Calculated properties

LDA gives GaScN₂ (P3m1, trigonal) (-4.5% uniaxial strain along [1-100]) an energy relative to the unstrained cell of 14.58 meV/atom and a uniaxial stress, positive in tension of -8.041 GPa. SCAN gives ScAsO₃ (R3m, rhombohedral) a formation energy of -2.61 eV/atom. r2SCAN predicts that RhCoScSi₂ (I4̄m2, tetragonal) has a formation energy of -0.89 eV/atom. PBEsol predicts that CdLi₂GeBr₆ (R3, rhombohedral) has a bulk modulus of 29 GPa. PET-OMAD-S (machine-learned potential) predicts that Mg₂CaAsSb (P3m1, trigonal) has a volume of 25.3 Å³/atom. LAK gives Ru (Fm3̄m, cubic) a density of states within about 0.4 eV of the Fermi level of 1.129 states/eV per atom. PET-MAD-S 1.6 (machine-learned potential) gives AlCuRu₂ (P4mm, tetragonal) a lowest optical phonon at the zone centre (negative if imaginary) of 166.0 cm⁻¹. r2SCAN gives TaTiVN3 (P-6) a density of states within about 0.2 eV of the Fermi level of 0.241 states/eV per atom, a Drude plasma energy (mean over directions) of 3.177 eV, a Drude plasma energy (in the basal plane) of 2.694 eV, a Drude plasma energy (along c) of 3.970 eV, a resistivity times mean free path, ρλ (mean over directions) of 21.73 10⁻¹⁶ Ω m² and a resistivity times mean free path, ρλ (in the basal plane) of 28.95 10⁻¹⁶ Ω m². PBEsol predicts that SnCaTe₂ (P4/mmm, tetragonal) has a volume of 31.2 Å³/atom. r2SCAN predicts that ZnPd₆Y (P4/mmm, tetragonal) has a formation energy of -0.60 eV/atom. DD-r²SCANH gives Ga₂GeSe (I4̄2d, tetragonal) (at 4 GPa) a calculated smallest direct gap of 1.540 eV. r2SCAN predicts that Y₃MgO (Pmmm, orthorhombic) has a formation energy of -1.25 eV/atom. GW (G0W0@HSE06) gives Rb2SnBrI3 (Immm) a calculated smallest direct gap of 2.051 eV. HSE06 gives SrSn4Se5 (Immm) a calculated band gap of 0.49 eV. MACE-MPA-0 (machine-learned potential) gives Na2LaO6I (R-3) (+1% biaxial strain in the (11-20) plane) an energy relative to the unstrained cell of 1.292 meV/atom and a mean in-plane stress, positive in tension of 1.434 GPa. HSE06 predicts that Tl₃La₃Se₂STe₃ (Cm, monoclinic) has a calculated band gap of 1.96 eV. GAM gives NaIrS2 (P-3m1) an elastic constant C13 of 31.73 GPa, an elastic constant C33 of 91.42 GPa, an elastic constant C44 of 22.91 GPa, a Poisson's ratio (Hill average) of 0.266, a longitudinal speed of sound in a polycrystal of 4.354 km/s and a transverse speed of sound in a polycrystal of 2.459 km/s. DD-r²SCANH predicts that InAuLi₂Cl₆ (R3, rhombohedral) has a calculated smallest direct gap of 4.720 eV. r²SCAN+SOC predicts that MoVNb₄ (P3̄m1, trigonal) has a volume of 16.8 Å³/atom. PBEsol+D3(BJ) gives Mg₃BeSe₄ (I4̄2m, tetragonal) a hole mass (harmonic mean over directions) of 0.465 m_e. PBEsol gives stannite SnMnCu₂Se₄ a volume of 22.8 Å³/atom. revTPSS predicts that Na₂GeBrCl₃ (Amm2, orthorhombic) has a volume of 25.7 Å³/atom. LDA gives InYNa₂I₆ (R3, rhombohedral) a volume of 37.2 Å³/atom. PBEsol predicts that BaTeI (Immm) (remark: doubtful) has an electron effective mass of 0.33 m_e.